Crystal; Symmetry; Case; Theory; Remark; Dipolar ⁶³Cu hyperfine coupling A_dip (A∥ = A_iso + 2A_dip) [MHz]
3C-SiC; F-43m, cubic; Cu on the Si site (CuSi), 3C polytype, charge 0, spin 3/2, about Td symmetry, nucleus: Cu with 4 C at 2.01 Å, part of the defect and with the most spin; DD-PBE0 on HSE06 geometries; "transition-metal guests' couplings missed their lab check; the orbital term is left out, and may be large"; 0.00
wurtzite ZnO; P63mc, hexagonal; complex formed by Cu on the Zn site and Ga on the Zn site (CuZn–GaZn), charge +1, spin 1/2, about C1 symmetry, nucleus: Cu with 4 O at 1.91 to 2.20 Å, part of the defect and with the most spin; r2SCAN on HSE06 geometries; "transition-metal guests' couplings missed their lab check; the orbital term is left out, and may be large"; -245
diamond-cubic Ge; Fd-3m, cubic; substitutional Cu (CuGe), at the measured lattice, charge -2, spin 1/2, about Cs symmetry, nucleus: Cu with 4 Ge at 2.30 to 2.35 Å, part of the defect, 2.35 Å from the atom with the most spin; DD-PBE0 on HSE06 geometries; "transition-metal guests' couplings missed their lab check; probably depends on the cell's size; sensitive to the k-mesh; rough, as it's sensitive to the k-mesh; the orbital term is left out, and may be large"; 42.4
Hf1 O4 Si1; I41/amd, tetragonal; Cu on the Hf site (CuHf), charge -2, spin 1/2, about C2v symmetry, nucleus: Cu with 4 O at 2.06 to 2.11 Å, part of the defect and with the most spin; HSE06; "transition-metal guests' couplings missed their lab check; the orbital term is left out, and may be large"; -308
α-Al2O3; -; complex formed by Ca on the Al site and the Cu interstitial (Ca_Al–Cu_i), charge -1, spin 1/2, about C3 symmetry, nucleus: Cu with 6 O at 2.10 to 2.24 Å and 1 Al at 2.14 Å, part of the defect, 2.14 Å from the atom with the most spin; HSE06; "transition-metal guests' couplings missed their lab check; this charge is never the stable one; the orbital term is left out, and may be large"; 84.9